DFT results

| crystal | space group | system | functional | remark | result | experiment |
|---|---|---|---|---|---|---|
| FeBi | No. 194 | - | r2SCAN+rVV10 | - | ΔE_f 0.35 eV per atom | - |
| V₂NiCu | No. 67 | - | DFT (r2SCAN) | - | ΔE_f -0.10 eV per atom | - |
| LiCoAs | No. 129 | - | DFT (r2SCAN) | - | net magnetization 0.00 μ_B/atom | - |
| BiHg₃Se₄I | No. 186 | - | DFT (r2SCAN) | - | volume 31.3 Å³/atom | - |
| Zn₃V₂N₅ | No. 36 | - | DFT (r2SCAN) | - | computed smallest valence-to-conduction band separation at the same k-point 0.32 eV | - |
| Ag₄TeO₅ | No. 15 | (100) surface | DFT (r2SCAN) | may be polar | surface energy per unit area 0.57 J m⁻² | - |
| Rb₂YSbS₄ | No. 166 | - | r2SCAN, harmonic | - | lowest zone-center optical phonon frequency from r2SCAN (imaginary modes shown as negative) -28 cm⁻¹; max. phonon frequency at q = 0 (r2SCAN, without NAC) 296 cm⁻¹; r2SCAN frequency of the softest cell-doubling mode (imaginary shown as negative) -82 cm⁻¹; r2SCAN most negative phonon frequency (0 if no imaginary modes) -91 cm⁻¹; maximum phonon frequency (r2SCAN) 312 cm⁻¹ | - |
| Mn₄IrPd₃ | No. 99 | - | DFT (r2SCAN) | - | mass density 10.45 g/cm3; energy relative to competing phases 162 meV atom⁻¹; E_coh per atom 4.41 eV per atom; electronic DOS g(E_F) 0.48 per eV per atom | - |
| Na₂Li₄Ti₄Te₉ | No. 156 | - | DFT (r2SCAN) | the magnetic order is undecided | maximum on-site magnetic moment 1.14 μB; spontaneous magnetization 0.10 T; Fermi-level spin polarization magnitude 88 %; energy advantage of parallel spin alignment over the best alternative arrangement 0.0 meV per magnetic atom | - |
| Cu₃FeGaRh₃O₉ | No. 156 | - | r2SCAN+U+rVV10 | - | modulus of elasticity in tension 139 GPa | - |
| rock-salt CdO | - | - | hybrid DFT (HSE06) | - | computed smallest valence-to-conduction band separation at the same k-point 2.27 eV | smallest direct gap = 2.26 eV (polycrystal, optical, degenerate n-type, annealed at 900 C, Burstein-shifted, photocurrent spectroscopy) |
| Ge₃MoO₈ | No. 12 | (311̄) surface | DFT (r2SCAN) | - | surface energy per unit area 0.90 J m⁻² | - |
| Mg₄HfN₄ | No. 58 | - | r2SCAN+rVV10 | - | volume 13.0 Å³/atom | - |
| CoSiTe4 | P21 | - | r2SCAN+rVV10 | - | net magnetization 0.00 μ_B/atom | - |
| Na9Fe4Mo5O24(PO4) | R3m | - | r2SCAN+U | - | ΔE_f -2.06 eV per atom | - |
| ScAg₂Sn | No. 156 | - | DFT (r2SCAN) | - | mass density 7.68 g/cm3; energy relative to competing phases 20 meV atom⁻¹; E_coh per atom 3.61 eV per atom; electronic DOS g(E_F) 0.23 per eV per atom | - |